Computed values

r2SCAN meta-GGA predicts that the (10-10) surface of Y3Pd2Sn3 (space group P-62m) (13.1 Å film) (remark: doubtful) has an average DOS within approximately ±0.2 eV of the Fermi level of 0.586 states/eV per atom.
r²SCAN+D3(BJ) predicts that the (001) orthorhombic CV2 surface (thickness t = 10.0 Å) has an average DOS within approximately ±0.2 eV of the Fermi level of 0.443 states/eV per atom.
HISS predicts that the (110) TaPt2Si3 surface (space group Pmc2_1) (thickness t = 10.0 Å) has an average DOS within approximately ±0.2 eV of the Fermi level of 0.254 states/eV per atom.
HSE06 hybrid DFT gives the (010) surface of CoNi2Te2 (space group Ibam) (5.2 Å film) an average DOS within approximately ±0.2 eV of the Fermi level of 0.610 states/eV per atom.
DFT (PBEsol) gives the (10-10) BaRh2In surface (space group R-3m) (thickness t = 8.0 Å) an average DOS within approximately ±0.2 eV of the Fermi level of 0.701 states/eV per atom.
r²SCAN+rVV10 gives the (110) La2YNi surface (space group P4mm) (thickness t = 9.8 Å) (remark: doubtful) an average DOS within approximately ±0.2 eV of the Fermi level of 1.059 states/eV per atom.
WC predicts that the (010) Au2AgIn2 surface (space group Pmmn) (thickness t = 9.3 Å) (remark: doubtful) has an average DOS within approximately ±0.2 eV of the Fermi level of 0.265 states/eV per atom.
DFT (PBEsol) gives the (100) YCu2Si2 surface (space group I4/mmm) (thickness t = 7.9 Å) an average DOS within approximately ±0.2 eV of the Fermi level of 0.444 states/eV per atom.
DFT-LDA gives the (11-20) ordered Sc2In0.5Ga0.5N surface (space group P-6m2) (thickness t = 4.8 Å) an average DOS within approximately ±0.2 eV of the Fermi level of 0.871 states/eV per atom.
rev-vdW-DF2 gives a slab model of the (10-10) surface of MgLaPd2Ge2 (thickness ≈ 8 Å, indices referred to the ordered cell, Ni substituted for the outermost Pd) an average DOS within approximately ±0.2 eV of the Fermi level of 0.541 states/eV per atom.
DFT (PBEsol) gives the (110) NbPd2 surface (space group I4/mmm) (thickness t = 11.8 Å) an average DOS within approximately ±0.2 eV of the Fermi level of 0.763 states/eV per atom.
r2SCAN meta-GGA predicts that the (100) In5Al surface (space group Cmmm) (thickness t = 10.1 Å) (remark: doubtful) has an average DOS within approximately ±0.2 eV of the Fermi level of 0.364 states/eV per atom.
HISS gives the (100) ZrCuGa surface (space group Pnma) (thickness t = 12.9 Å) an average DOS within approximately ±0.2 eV of the Fermi level of 0.501 states/eV per atom.
r²SCAN+SOC gives HfTaC2 (space group P4/nmm) an average DOS within approximately ±0.2 eV of the Fermi level of 0.255 states/eV per atom.
HSE06 hybrid DFT gives the (110) Pt5Ag surface (space group P4/mmm) (thickness t = 9.8 Å) an average DOS within approximately ±0.2 eV of the Fermi level of 0.837 states/eV per atom.
r²SCAN+SOC predicts that Sc2Hf2N3 (space group C2/m) has an average DOS within approximately ±0.2 eV of the Fermi level of 0.290 states/eV per atom.
DFT-LDA gives BaRhGe3 (space group I4mm) an average DOS within approximately ±0.2 eV of the Fermi level of 0.388 states/eV per atom.
r2SCAN meta-GGA gives the (001) surface of Sc3Ir2Ga4 (space group C2/m) (13.9 Å film) an average DOS within approximately ±0.2 eV of the Fermi level of 0.524 states/eV per atom.
r²SCAN+SOC gives the (001) CaAuZn2 surface (space group Cmcm) (thickness t = 10.2 Å) (remark: doubtful) an average DOS within approximately ±0.2 eV of the Fermi level of 0.445 states/eV per atom.
DFT (PBEsol) predicts that the (100) surface of CaAu2Si2 (space group I4/mmm) (8.6 Å film) has an average DOS within approximately ±0.2 eV of the Fermi level of 0.332 states/eV per atom.
HSE06 hybrid DFT gives a slab model of the (10-10) surface of Hf6Sn2Ge (thickness ≈ 13 Å, indices referred to the ordered cell, In substituted for the outermost Sn) an average DOS within approximately ±0.2 eV of the Fermi level of 0.699 states/eV per atom.
r²SCAN+SOC gives the (100) TaZn8 surface (space group I4/mmm) (thickness t = 4.1 Å) an average DOS within approximately ±0.2 eV of the Fermi level of 0.572 states/eV per atom.
HSE06 hybrid DFT gives the (10-10) surface of Sc2C (space group P-3m1) (11.4 Å film) an average DOS within approximately ±0.2 eV of the Fermi level of 0.651 states/eV per atom.
DFT-LDA predicts that the (101) IrNi5Zn4 surface (space group P4/mmm) (thickness t = 5.2 Å) (remark: doubtful: the cells may differ in a second way, such as a distortion that only some of them made, so their differences needn't come from the stated change) has an average DOS within approximately ±0.2 eV of the Fermi level of 0.920 states/eV per atom.
r²SCAN+SOC predicts that PtAu3 (space group R-3m) has an average DOS within approximately ±0.2 eV of the Fermi level of 0.378 states/eV per atom and a Fermi velocity averaged over the Fermi surface of 8.503 10⁵ m/s.
r²SCAN+SOC gives the (110) ordered SrMg0.5Zn0.5 surface (space group P4/mmm) (thickness t = 13.7 Å) an average DOS within approximately ±0.2 eV of the Fermi level of 0.826 states/eV per atom.
HSE06 hybrid DFT predicts that the (110) Fe4Ge surface (space group I4/m) (thickness t = 8.7 Å) has an average DOS within approximately ±0.2 eV of the Fermi level of 0.370 states/eV per atom, a spin polarization near the Fermi level of -20.34 % and a maximum local spin moment of 3.145 Bohr magnetons.
r2SCAN meta-GGA predicts that a slab model of the (100) surface of BaAu4As2 (thickness ≈ 12 Å, indices referred to the ordered cell, Hg substituted for the outermost Au) (remark: doubtful) has an average DOS within approximately ±0.2 eV of the Fermi level of 0.443 states/eV per atom.
DFT (PBEsol) predicts that the (110) Sc3MnNi2 surface (space group P4/mmm) (thickness t = 8.8 Å) has an average DOS within approximately ±0.2 eV of the Fermi level of 0.808 states/eV per atom, a spin polarization near the Fermi level of -15.91 % and a maximum local spin moment of 2.919 Bohr magnetons.
DFT (PBEsol) gives the (010) Au4InSn2 surface (space group Pbam) (thickness t = 15.6 Å) an average DOS within approximately ±0.2 eV of the Fermi level of 0.330 states/eV per atom.
DFT (PBEsol) predicts that the (10-10) surface of TiCu3Al2 (space group P63/mmc) (10.6 Å film) has an average DOS within approximately ±0.2 eV of the Fermi level of 0.618 states/eV per atom.
DFT (PBEsol) predicts that the (10-10) Co2NiGa3 surface (space group P-3m1) (thickness t = 7.0 Å) has an average DOS within approximately ±0.2 eV of the Fermi level of 0.614 states/eV per atom, a spin polarization near the Fermi level of -25.48 % and a maximum local spin moment of 0.545 Bohr magnetons.